Computed values

| crystal | symmetry | case | theory | remark | result |
|---|---|---|---|---|---|
| Hf4ZrTa5Si6 | P3 | +1.2% biaxial strain in the (0001) plane | PBEsol | - | density of states within about 0.4 eV of the Fermi energy 0.659 states/eV per atom; energy difference ΔE with respect to the unstrained lattice 6.057 meV atom⁻¹; mean in-plane normal stress in the tension-positive convention 4.753 GPa |
| HgPt₂Se₃ | #164 | - | PBE | - | density of states within about 0.4 eV of the Fermi energy 0.196 states/eV per atom |
| YScAl2As4 | R-3m | - | r2SCAN | - | density of states within about 0.4 eV of the Fermi energy 0.203 states/eV per atom |
| N₆Nb₅Zr | #155 | - | LAK | doubtful: the average over energy may be far from the value at the Fermi level itself, and can even change the other way | density of states within about 0.4 eV of the Fermi energy 0.264 states/eV per atom |
| Si₃Ti₂Zr₃ | #193 | - | LDA | - | density of states within about 0.4 eV of the Fermi energy 0.606 states/eV per atom |
| MoReS₈W₂ | #156 | +4.5% shear strain between [1-100] and [0001] | r2SCAN+D3(BJ) | - | density of states within about 0.4 eV of the Fermi energy 0.278 states/eV per atom; energy difference ΔE with respect to the unstrained lattice 1.904 meV atom⁻¹; shearing stress 0.686 GPa |
| P₂PtSn₃ | #1 | -2.4% biaxial strain in the (001) plane, other dimensions held | PBEsol | - | density of states within about 0.4 eV of the Fermi energy 0.149 states/eV per atom; energy difference ΔE with respect to the unstrained lattice 18.28 meV atom⁻¹; mean in-plane normal stress in the tension-positive convention -5.766 GPa |
| InMo₄S₈ | #216 | - | PBE | doubtful | density of states within about 0.4 eV of the Fermi energy 0.377 states/eV per atom; spin polarization near EF -15.15 % |
| W2Mo2SeTe7 | Pm | +1% biaxial strain in the (001) plane | r2SCAN | - | density of states within about 0.4 eV of the Fermi energy 0.287 states/eV per atom |
| C₄Ge₂Pb₃Zr₃ | #156 | - | rev-vdW-DF2 | - | density of states within about 0.4 eV of the Fermi energy 0.422 states/eV per atom |
| S₄SnW | #74 | - | PBEsol | - | density of states within about 0.4 eV of the Fermi energy 0.389 states/eV per atom; isotropic shear modulus μ (Hill approximation) 24.89 GPa; Hill Young's modulus EH 59.84 GPa; ν (Hill average) 0.202; polycrystalline longitudinal sound velocity 3.533 km s⁻¹; vt (polycrystal) 2.159 km s⁻¹ |
| O₈TaW₂ | #38 | +0.8% uniaxial strain along [010] | PBEsol | - | density of states within about 0.4 eV of the Fermi energy 0.192 states/eV per atom; energy difference ΔE with respect to the unstrained lattice 0.826 meV atom⁻¹; axial stress under uniaxial loading (tensile positive) 3.165 GPa |
| BN₂Sc | #38 | - | rev-vdW-DF2 | - | density of states within about 0.4 eV of the Fermi energy 0.102 states/eV per atom |
| AsGa₆N₃P₂ | #156 | +2.4% biaxial strain in the (0001) plane, other dimensions held | r2SCAN | - | density of states within about 0.4 eV of the Fermi energy 0.055 states/eV per atom; energy difference ΔE with respect to the unstrained lattice 13.79 meV atom⁻¹; mean in-plane normal stress in the tension-positive convention 5.491 GPa |
| MoReS₃Se | #6 | +2% biaxial strain in the (001) plane | PBE+D3(BJ) | - | density of states within about 0.4 eV of the Fermi energy 0.445 states/eV per atom; energy difference ΔE with respect to the unstrained lattice 7.044 meV atom⁻¹; mean in-plane normal stress in the tension-positive convention 3.041 GPa |
| MoO₆Re | #129 | -4.5% biaxial strain in the (001) plane | PBE | - | density of states within about 0.4 eV of the Fermi energy 0.165 states/eV per atom; energy difference ΔE with respect to the unstrained lattice 52.56 meV atom⁻¹; mean in-plane normal stress in the tension-positive convention -6.130 GPa |